DFT results

amorphous form of Ga2O3, Ga atom (neighbours O at 1.83, 1.88, 1.89 and 1.89 Å; H at 2.19 Å; nearest metal Ga at 2.82 Å; 2.07 Å from the defect) at an O vacancy holding one H (charge 0; as H on metal; the missing O was bonded to 3 Ga; nearest metals Ga at 1.9 Å, Ga at 2.1 Å, Ga at 2.1 Å, Ga at 3.1 Å and Ga at 3.6 Å) by HSE06 on r2SCAN geometries (remark: a learned potential made the glass; this form is never the stable one in HSE06) → atomic s spin population ρs in the PAW sphere 0.014 electrons, atomic p spin population (PAW sphere) 0.009 electrons, nd↑ − nd↓ in the atom's PAW sphere 0.001 electrons
amorphous indium zinc oxide with an atomic In:Zn ratio of 1:5, In atom (neighbours O at 2.03, 2.10, 2.12 and 2.20 Å; nearest metal Zn at 2.86 Å; 1.77 Å from the defect) with the most spin in its sphere at an O vacancy with one H 3.3 Å away (charge 0; as H on metal; the missing O was bonded to 4 Zn; the metals nearest to the vacant site are In at 1.8 Å, Zn at 2.0 Å, Zn at 2.1 Å, In at 2.5 Å and Zn at 3.4 Å) by HSE06 on r2SCAN geometries (remark: a learned potential made the glass; it may ionize in a larger cell; this form is never the stable one in HSE06) → atomic s spin population ρs in the PAW sphere 0.044 electrons, atomic p spin population (PAW sphere) 0.059 electrons, nd↑ − nd↓ in the atom's PAW sphere 0.015 electrons
amorphous indium gallium zinc oxide with an atomic ratio of In:Ga:Zn = 2:3:1, In atom (neighbours O at 2.09, 2.12, 2.15, 2.18, 2.32 and 2.36 Å; nearest metal In at 2.99 Å; 4.01 Å from the defect) at an O vacancy with one H 3.0 Å away (charge 0; as H on metal; the missing O was bonded to 2 In, 1 Ga and 1 Zn; the metals nearest to the vacant site are In at 1.9 Å, In at 2.0 Å, In at 2.6 Å, In at 2.9 Å and In at 3.4 Å) by HSE06 on r2SCAN geometries (remark: a learned potential made the glass; the structure isn't a minimum in HSE06; this form is never the stable one in HSE06) → atomic s spin population ρs in the PAW sphere 0.002 electrons, atomic p spin population (PAW sphere) 0.000 electrons, nd↑ − nd↓ in the atom's PAW sphere 0.000 electrons
amorphous indium gallium zinc oxide with an atomic ratio of In:Ga:Zn = 3:1:2, O atom (neighbours Ga at 1.83 Å (which has 4 O), In at 2.06 Å (6 O), In at 2.13 Å (4 O); 3.26 Å from the defect) at an O vacancy with one H 2.7 Å away (charge 0; as H on metal; the missing O was bonded to 1 In, 1 Ga and 2 Zn; the metals nearest to the vacant site are Ga at 1.7 Å, In at 2.0 Å, Zn at 2.8 Å, Zn at 3.0 Å and Zn at 3.0 Å) by HSE06 on r2SCAN geometries (remark: a learned potential made the glass; it may ionize in a larger cell; this form is never the stable one in HSE06) → atomic s spin population ρs in the PAW sphere 0.005 electrons, atomic p spin population (PAW sphere) 0.040 electrons
amorphous gallium zinc oxide with an atomic Ga:Zn ratio of 1:1, H atom (neighbours Zn at 1.67 Å (which has 3 O), Zn at 1.68 Å (3 O); nearest O at 2.52 and 2.65 Å) at an O vacancy holding one H (charge 0; as H on metal; the missing O was bonded to 1 Ga and 3 Zn; nearest metals Zn at 1.7 Å, Zn at 2.0 Å, Ga at 2.2 Å, Zn at 2.7 Å and Zn at 3.0 Å) by HSE06 on r2SCAN geometries (remark: a learned potential made the glass; it may ionize in a larger cell; this form is never the stable one in HSE06) → atomic s spin population ρs in the PAW sphere 0.006 electrons
amorphous In-Ga-Zn oxide (In:Ga:Zn = 4:2:3), H atom (neighbours Zn at 1.64 Å (which has 3 O), In at 2.15 Å (4 O); nearest O at 2.78 and 2.79 Å) at an O vacancy holding one H (charge 0; as H on metal; the missing O was bonded to 2 In and 2 Zn; nearest metals In at 1.9 Å, Zn at 2.2 Å, In at 2.3 Å, Zn at 2.3 Å and In at 3.3 Å) by HSE06 on r2SCAN geometries (remark: a learned potential made the glass; this form is never the stable one in HSE06) → atomic s spin population ρs in the PAW sphere 0.025 electrons
amorphous form of InGaZnO4, In atom (neighbours O at 2.09, 2.17, 2.25, 2.26 and 2.50 Å; nearest metal Zn at 3.22 Å; 2.15 Å from the defect) with the most spin in its sphere at an O vacancy with one H 4.1 Å away (charge 0; as H on metal; the missing O was bonded to 2 In, 1 Ga and 1 Zn; the metals nearest to the vacant site are In at 1.9 Å, In at 2.1 Å, Zn at 2.2 Å, Ga at 3.3 Å and Ga at 3.4 Å) by HSE06 on r2SCAN geometries (remark: a learned potential made the glass; it may ionize in a larger cell; this form is never the stable one in HSE06) → atomic s spin population ρs in the PAW sphere 0.136 electrons, atomic p spin population (PAW sphere) 0.076 electrons, nd↑ − nd↓ in the atom's PAW sphere 0.007 electrons
amorphous In-Zn oxide (In:Zn = 5:1), In atom (neighbours O at 2.18, 2.24, 2.28, 2.34, 2.39 and 2.54 Å; H at 1.82 Å; nearest metal In at 3.26 Å; 1.82 Å from the defect) at an O vacancy with one H 2.3 Å away (charge 0; as H on metal; the missing O was bonded to 3 In; the metals nearest to the vacant site are In at 1.9 Å, In at 2.1 Å, In at 2.2 Å, In at 2.9 Å and In at 3.3 Å) by HSE06 on r2SCAN geometries (remark: a learned potential made the glass; it may ionize in a larger cell; this form is never the stable one in HSE06) → atomic s spin population ρs in the PAW sphere 0.007 electrons, atomic p spin population (PAW sphere) 0.007 electrons, nd↑ − nd↓ in the atom's PAW sphere 0.003 electrons